Computed values

Calculations on a (101) slab of tetragonal Pt1 Ta1 (P4/mmm, no. 123) (13.8 Å thick layer) with PBEsol yield a surface energy per unit area of 2.47 J m-2.
Calculations on a (10-11) slab of rhombohedral La1 Y4 (R-3m, no. 166) (9.2 Å thick layer) with r²SCAN+SOC (remark: doubtful: it includes the strain energy of another functional's geometry) yield a surface energy per unit area of 1.06 J m-2.
With r²SCAN, we obtain for a (10-10) slab of hexagonal Mo1 Pt5 (P-62m, no. 189) (4.1 Å thick layer) a surface energy per unit area of 2.30 J m-2.
With vdW-DF-cx, we obtain for a (100) slab of orthorhombic Bi1 Cu1 O3 (Pnma, no. 62) (13.2 Å thick layer) (remark: doubtful: it includes the strain energy of another functional's geometry) a surface energy per unit area of 0.78 J m-2.